Computed values

| compound | symmetry | functional | result |
|---|---|---|---|
| Ca6AgAu | I4/mmm | r²SCAN | mean net atomic charge of Ca from Bader analysis 0.67 e; mean net atomic charge of Ag from Bader analysis -1.88 e; mean net atomic charge of Au from Bader analysis -2.14 e |
| CrVO₂Cl₂ | #25 | r2SCAN+U+rVV10 | mean net atomic charge of Cr from Bader analysis 1.80 e; mean net atomic charge of V from Bader analysis 1.90 e; mean net atomic charge of O from Bader analysis -1.25 e; mean net atomic charge of Cl from Bader analysis -0.60 e |
| LiAg2PdBr6 | P1 | r2SCAN+rVV10 | mean net atomic charge of Li from Bader analysis 0.90 e; mean net atomic charge of Ag from Bader analysis 0.52 e; mean net atomic charge of Pd from Bader analysis 0.68 e; mean net atomic charge of Br from Bader analysis -0.44 e |
| Tl₄V₃F₁₀ | #139 | r2SCAN+U | mean net atomic charge of Tl from Bader analysis 0.87 e; mean net atomic charge of V from Bader analysis 1.62 e; mean net atomic charge of F from Bader analysis -0.83 e |
| C16H26N2O7 | P1 | r2SCAN+rVV10 | mean net atomic charge of C from Bader analysis 0.38 e; mean net atomic charge of H from Bader analysis 0.20 e; mean net atomic charge of O from Bader analysis -1.24 e; mean net atomic charge of N from Bader analysis -1.22 e |
| Li2Ge4O9 | Pca21 | r²SCAN | mean net atomic charge of Li from Bader analysis 0.91 e; mean net atomic charge of Ge from Bader analysis 2.53 e; mean net atomic charge of O from Bader analysis -1.33 e |
| MgAu₃ | #194 | r²SCAN | mean net atomic charge of Mg from Bader analysis 1.66 e; mean net atomic charge of Au from Bader analysis -0.55 e |
| FrLuO2 | P63/mmc | r²SCAN | mean net atomic charge of Fr from Bader analysis 0.79 e; mean net atomic charge of Lu from Bader analysis 2.17 e; mean net atomic charge of O from Bader analysis -1.48 e |
| CsGeI₂Br | #8 | r2SCAN+rVV10 | mean net atomic charge of Cs from Bader analysis 0.86 e; mean net atomic charge of Ge from Bader analysis 0.80 e; mean net atomic charge of I from Bader analysis -0.53 e; mean net atomic charge of Br from Bader analysis -0.60 e |
| Ta2VW5 | I4/mmm | r²SCAN | mean net atomic charge of Ta from Bader analysis 0.70 e; mean net atomic charge of V from Bader analysis 0.85 e; mean net atomic charge of W from Bader analysis -0.45 e |
| Hf₃NiRu₂GaAl₂ | #38 | r²SCAN | mean net atomic charge of Hf from Bader analysis 1.55 e; mean net atomic charge of Ni from Bader analysis -2.34 e; mean net atomic charge of Ru from Bader analysis -2.29 e; mean net atomic charge of Ga from Bader analysis -0.27 e; mean net atomic charge of Al from Bader analysis 1.28 e |
| LiNd₄AgO₈ | #65 | r²SCAN | mean net atomic charge of Li from Bader analysis 0.90 e; mean net atomic charge of Ag from Bader analysis 1.02 e; mean net atomic charge of Nd from Bader analysis 2.18 e; mean net atomic charge of O from Bader analysis -1.33 e |
| Zr₃CoB₇ | #63 | r²SCAN | mean net atomic charge of Zr from Bader analysis 1.63 e; mean net atomic charge of Co from Bader analysis 0.22 e; mean net atomic charge of B from Bader analysis -0.73 e |
| Pr5Ge3C | P63/mcm | r²SCAN | mean net atomic charge of Pr from Bader analysis 1.46 e; mean net atomic charge of Ge from Bader analysis -1.78 e; mean net atomic charge of C from Bader analysis -1.94 e |
| La₈IrGa₃ | #186 | r²SCAN | mean net atomic charge of La from Bader analysis 1.01 e; mean net atomic charge of Ir from Bader analysis -2.48 e; mean net atomic charge of Ga from Bader analysis -1.86 e |
| In₄SnBr₆ | #128 | r2SCAN+rVV10 | mean net atomic charge of In from Bader analysis 0.72 e; mean net atomic charge of Sn from Bader analysis 1.13 e; mean net atomic charge of Br from Bader analysis -0.67 e |